PBEsol predicts that GeBiSbSe$_4$ (I-4m2, No. 119) (at 3 gigapascals) has a volume change of -4.679 %.
r2SCAN gives fluorite-type CoSi$_2$ (Fm-3m, No. 225) ((111) biaxial strain, ε$_∥$ = -1.5%, ε$_⊥$ = 0) a mean NN distance of 2.275 Å, a smallest first-neighbour distance of cobalt of 2.275 Å and a distance from Co to its farthest first-shell neighbor of 2.287 Å.
PBE+D3(BJ) gives SnSSe (C2/m, No. 12) (-0.75% uniaxial deformation along [010]) an average volume per atom of 24.0 Å3/atom.
PBE predicts that Ta$_4$OsFe$_2$Ir intermetallic (R-3m, No. 166) (-3.6% uniaxial deformation along [0001]) has a magnetization M of 0.45 μ_B/atom.